Calculated properties

[DFT-PBEsol] Ge3SSe2 in P-3m1: ΔH_f = -0.2 eV atom⁻¹
[rev-vdW-DF2] Ge2Al2Se5 in P-3m1: ΔH_f = -0.5 eV atom⁻¹
[DFT-PBE] Sc4V3As3 in P6_3mc: ΔH_f = -0.5 eV atom⁻¹
[DFT (LDA)] CdP4 in P21/c: ΔH_f = -0.1 eV atom⁻¹
[DFT (r2SCAN)] Rh2Sb in Fm-3m: ΔH_f = -0.4 eV atom⁻¹
[DFT (r2SCAN)] B20 CoGe in P2_13 (remark: doubtful: it includes the strain energy of another functional's geometry): ΔH_f = 0.0 eV atom⁻¹
[DFT (r2SCAN)] Ca2TiSnO6 in P4/mmm (remark: doubtful: it includes the strain energy of another functional's geometry): ΔH_f = -2.9 eV atom⁻¹
[MACE-MPA-0 (machine-learned potential)] Zr2GeSiO8 in Cmmm: ΔH_f = -2.8 eV atom⁻¹
[PBE+D3(BJ)] SbB2N3 in Cmc21 (remark: doubtful: it includes the strain energy of another functional's geometry): ΔH_f = -0.4 eV atom⁻¹
[DFT-PBEsol] Al2NP in P3m1: ΔH_f = -0.7 eV atom⁻¹
[DFT (LDA)] Ru3AgS3 in P63/m: ΔH_f = -0.2 eV atom⁻¹
[DFT-PBEsol] SiGa in P6_3mc: ΔH_f = 0.3 eV atom⁻¹